Formula, Theory, Remark, "Reaction enthalpy change, ΔH_rxn (298 K) [kJ/mol]"
gas-phase reaction Sn(OEt)2 → SnH(OEt) + MeCHO, ωB97M(2)//PBE0-D3(BJ), not checked against measurements, 154.6